Simulation summary

According to r2SCAN+U, a (010) slab of lutetium bismuth molybdenum oxide Lu3BiMo2O12 (No. 2) has a surface energy γ of 0.83 J/m².
According to DFT-PBEsol, a (01-12) slab of copper iridium telluride CuIrTe2 (No. 164) has a surface energy γ of 0.61 J/m².
According to DFT-r2SCAN, a (01-12) slab of actinium sulfide Ac2S3 (No. 167) has a surface energy γ of 0.52 J/m².
At the r2SCAN+rVV10 level, a (001) slab of RbK2AgAl4O8 (No. 19) shows a surface energy γ of 1.41 J/m².
At the DFT-r2SCAN level, a (105) slab of beryllium platinum sulfide BePt4S5 (No. 119) (remark: may be polar) shows a surface energy γ of 0.99 J/m².
According to r2SCAN+rVV10, a (100) slab of rock-salt BaSe has a surface energy γ of 0.44 J/m².
At the DFT-r2SCAN level, a (110) slab of lithium platinum silicide Li2PtSi (No. 216) shows a surface energy γ of 0.96 J/m².
According to r2SCAN+rVV10, a (01-16) slab of GaSi2Se (No. 164) (remark: may be polar) has a surface energy γ of 1.13 J/m².
According to DFT-r2SCAN, a (01-12) slab of lanthanum bismuth selenide La6BiSe7 (No. 146) has a surface energy γ of 0.64 J/m².
At the DFT-r2SCAN level, a (130) slab of yttrium indium carbide Y3InC2 (No. 63) shows a surface energy γ of 0.95 J/m².
According to r2SCAN+D4, the (0001) surface of Mo2CF2 (P-3m1) has a surface energy γ of 0.20 J/m².
At the r2SCAN+U level, the (110) surface of ErZr3Ru4 (Im-3m) shows a surface energy γ of 2.26 J/m².
According to r2SCAN+U, a (20-3) slab of lead titanium oxide Pb8Ti8O23 (No. 6) (remark: may be polar) has a surface energy γ of 0.86 J/m².
At the r2SCAN+rVV10 level, a (01-1) slab of C7H12 (No. 2) shows a surface energy γ of 0.11 J/m².
At the DFT-r2SCAN level, a (01-12) slab of intermetallic ZrNb8 (No. 148) shows a surface energy γ of 2.17 J/m².
According to r2SCAN+rVV10, a (31-1) slab of cesium tin telluride Cs2SnTe4 (No. 5) (remark: perhaps lowered by a distortion) has a surface energy γ of 0.20 J/m².
At the r2SCAN+rVV10 level, a (100) slab of Ca3GeCl3 (No. 221) shows a surface energy γ of 0.42 J/m².
At the DFT-r2SCAN level, the (11-20) surface of TbInF4 (P3m1) shows a surface energy γ of 0.33 J/m².
According to DFT-r2SCAN, a (001) slab of NaSbP2S6 (No. 4) has a surface energy γ of 0.16 J/m².
According to DFT-r2SCAN, a (010) slab of TiPoO4 (No. 15) has a surface energy γ of 0.63 J/m².
According to DFT-r2SCAN, a (111) slab of gallium nitride GaN (No. 226) has a surface energy γ of 1.00 J/m².
According to DFT-r2SCAN, the (221) surface of ScTi3C4 (Pm-3m) has a surface energy γ of 2.15 J/m².
According to DFT-r2SCAN, a (100) slab of intermetallic TaPdPt2 (No. 11) has a surface energy γ of 2.04 J/m².
According to r2SCAN+rVV10, a (103) slab of hafnium tin sulfide HfSnS3 (No. 62) has a surface energy γ of 0.30 J/m².
At the r2SCAN+rVV10 level, a (001) slab of copper selenide Cu2Se (No. 29) shows a surface energy γ of 0.21 J/m².
According to r2SCAN+rVV10, a (110) slab of ScSbTe (No. 129) has a surface energy γ of 0.63 J/m².
According to DFT-PBEsol, a (101) slab of tantalum vanadium oxide TaV7O (No. 119) has a surface energy γ of 2.54 J/m².
At the DFT-r2SCAN level, a (110) slab of trirutile Bi2MgO6 shows a surface energy γ of 1.05 J/m².
According to DFT-r2SCAN, a (0001) slab of NiW2S4F2 (No. 164) has a surface energy γ of 0.04 J/m².
At the DFT-r2SCAN level, the (111) surface of Ge7Te8 (Fm-3m) shows a surface energy γ of 0.19 J/m².
According to DFT-r2SCAN, a (211) slab of L12-ordered AgAu3 has a surface energy γ of 1.04 J/m².
According to DFT-r2SCAN, the (10-13) surface of PtTl (P6/mmm) has a surface energy γ of 0.70 J/m².